Calculated properties

1. tetragonal Cd4CoCu3 [P4/mmm]: DFT (r2SCAN) (remark: doubtful) shear modulus (Hill average) 33.47 GPa, Young's modulus (Hill average) 90.35 GPa, elastic constant C11 167.0 GPa, elastic constant C12 40.96 GPa, elastic constant C13 93.06 GPa, elastic constant C33 114.2 GPa
2. orthorhombic Fe2CuCo2NiCdGa [Pmm2], 3 + 3 superlattice: DFT-PBEsol density 9.158 g/cm³, mean distance to the nearest neighbour 2.497 Å, lattice constant a 3.796 Å, lattice constant b 3.799 Å, lattice constant c 20.14 Å, mean distance from Ga to its 12 nearest neighbours 2.544 Å
3. tetragonal MnFeNi4GaSi [P4/mmm], 3 + 3 superlattice: DFT-PBEsol density 8.246 g/cm³, mean distance to the nearest neighbour 2.466 Å, lattice constant a 3.654 Å, lattice constant c 20.06 Å, mean distance from Ga to its 12 nearest neighbours 2.531 Å, mean distance from Si to its 12 nearest neighbours 2.494 Å
4. orthorhombic V2FeRu [Pmma], 4 + 4 superlattice: PET-OMat-S (machine-learned potential) volume 13 Å³/atom